Calculated properties

LaCa3P3 in #198 by r2SCAN meta-GGA => D_calc 3.38 g/cc, ΔE vs. competing phases -6 meV atom⁻¹, cohesive energy per atom 4.39 eV atom⁻¹
Ge5Te4Se in #139 by r2SCAN+rVV10 => D_calc 6.24 g/cc, ΔE vs. competing phases 70 meV atom⁻¹, cohesive energy per atom 3.34 eV atom⁻¹
Cu2HgSnTe4 in I-42m by DFT (PBEsol) => D_calc 6.74 g/cc, ΔE vs. competing phases 21 meV atom⁻¹, DOS(EF) 0.07 per eV per atom [lab value: density = 6.76 g/cm³ (stannite, 300 K, X-ray)]
Ca2Mn2Ni15 in R-3m by r2SCAN meta-GGA => D_calc 7.37 g/cc, ΔE vs. competing phases 34 meV atom⁻¹, cohesive energy per atom 4.33 eV atom⁻¹, DOS(EF) 0.94 per eV per atom
ZrCaGeO5 in #2 by r2SCAN meta-GGA => D_calc 4.43 g/cc, ΔE vs. competing phases 10 meV atom⁻¹, cohesive energy per atom 6.21 eV atom⁻¹
MoNbB in #63 by r2SCAN meta-GGA => D_calc 8.59 g/cc, ΔE vs. competing phases 42 meV atom⁻¹, cohesive energy per atom 6.62 eV atom⁻¹, DOS(EF) 0.37 per eV per atom
InPt2S3 in #164 by r2SCAN+rVV10 => D_calc 8.78 g/cc, ΔE vs. competing phases 83 meV atom⁻¹, cohesive energy per atom 4.52 eV atom⁻¹, DOS(EF) 0.29 per eV per atom
Ca12ZrTi11(BO3)24 in P-1 by r2SCAN meta-GGA => D_calc 3.31 g/cc, ΔE vs. competing phases 6 meV atom⁻¹, cohesive energy per atom 6.66 eV atom⁻¹
C40 vanadium disilicide by revTPSS => D_calc 4.77 g/cc, DOS(EF) 0.68 per eV per atom [lab value: density = 4.7 g/cm³ (hexagonal)]
AlGeTe in R-3m by r2SCAN+rVV10 => D_calc 4.47 g/cc, ΔE vs. competing phases -36 meV atom⁻¹, cohesive energy per atom 3.76 eV atom⁻¹
InPdSb in #131 by r2SCAN+rVV10 => D_calc 8.47 g/cc, ΔE vs. competing phases 45 meV atom⁻¹, cohesive energy per atom 3.69 eV atom⁻¹, DOS(EF) 0.32 per eV per atom
BiSn2Ba in #123 by r2SCAN+rVV10 => D_calc 7.76 g/cc, ΔE vs. competing phases 125 meV atom⁻¹, cohesive energy per atom 3.38 eV atom⁻¹, DOS(EF) 0.63 per eV per atom
Sc2PCl2 in #164 by r2SCAN+rVV10 => D_calc 3.01 g/cc, ΔE vs. competing phases -53 meV atom⁻¹, cohesive energy per atom 5.08 eV atom⁻¹, DOS(EF) 0.28 per eV per atom
AlMnTa in #63 by r2SCAN meta-GGA => D_calc 9.73 g/cc, ΔE vs. competing phases -26 meV atom⁻¹, cohesive energy per atom 5.24 eV atom⁻¹, DOS(EF) 0.59 per eV per atom
CrZr7P16O56 in #2 by DFT (PBEsol) => D_calc 2.98 g/cc, ΔE vs. competing phases 15 meV atom⁻¹
strontium diazide in #70 by r2SCAN+rVV10 => D_calc 2.80 g/cc, ΔE vs. competing phases 45 meV atom⁻¹, cohesive energy per atom 4.67 eV atom⁻¹ [lab value: density = 2.73 g/cm³]
SrGeSe2 in #14 by r2SCAN+rVV10 => D_calc 4.82 g/cc, ΔE vs. competing phases 48 meV atom⁻¹, cohesive energy per atom 4.14 eV atom⁻¹
YInSe2 in R-3m by r2SCAN+rVV10 => D_calc 5.36 g/cc, ΔE vs. competing phases 33 meV atom⁻¹, cohesive energy per atom 4.60 eV atom⁻¹
Sc5Ge2 in #15 by r2SCAN meta-GGA => D_calc 4.03 g/cc, ΔE vs. competing phases 59 meV atom⁻¹, cohesive energy per atom 4.63 eV atom⁻¹, DOS(EF) 0.58 per eV per atom
molybdenum tetraphosphide in #15 by r2SCAN meta-GGA => D_calc 4.49 g/cc, cohesive energy per atom 4.23 eV atom⁻¹, DOS(EF) 0.06 per eV per atom
ZnPt6Ta in #225 by r2SCAN meta-GGA => D_calc 19.37 g/cc, ΔE vs. competing phases 46 meV atom⁻¹, cohesive energy per atom 6.04 eV atom⁻¹, DOS(EF) 0.37 per eV per atom
Sn8CrZn7Cu16S32 in #5 by r2SCAN meta-GGA => D_calc 4.57 g/cc, ΔE vs. competing phases 22 meV atom⁻¹, cohesive energy per atom 3.64 eV atom⁻¹
CsAu2Bi2 in C2/m by r2SCAN+rVV10 => D_calc 10.40 g/cc, ΔE vs. competing phases 19 meV atom⁻¹, cohesive energy per atom 2.91 eV atom⁻¹, DOS(EF) 0.40 per eV per atom
SnKSb in #186 by r2SCAN+rVV10 => D_calc 4.31 g/cc, ΔE vs. competing phases -38 meV atom⁻¹, cohesive energy per atom 2.82 eV atom⁻¹